Zn2SiO4 (amorphous), reaction Zn-O + CH3OH → Zn-OCH3 + H-O of one molecule with one Zn-O bond, at one 1.97 Å bond picked as typical, with the attacked Zn bonded to 4 O, and the leaving O to 1 Si and 2 Zn at angles of 117° and 130° to the bond, at the transition state | r2SCAN+rVV10 (remark: a learned potential made the glass; other bonds change too; leaves out any barrier to the bond's final parting) | separation between the Zn under attack and the departing O: 2.96 Å | Zn(attacked)–O(molecule) distance: 1.92 Å | r(O_mol···H_transferred): 2.92 Å | O(leaving)–H(transferred) distance: 0.98 Å
ZnSnO3 (amorphous), reaction Zn-O + NH3 → Zn-NH2 + H-O of one molecule with one Zn-O bond, at one 2.09 Å bond picked as typical, with the attacked Zn bonded to 4 O, and the leaving O to 2 Sn and 1 Zn at angles of 95° and 140° to the bond, with the molecule beside it, before it reacts | r2SCAN+rVV10 (remark: a learned potential made the glass; other bonds change too) | separation between the Zn under attack and the departing O: 3.27 Å | Zn(attacked)–N(molecule) distance: 2.01 Å | r(N_mol···H_transferred): 1.04 Å | O(leaving)–H(transferred) distance: 1.63 Å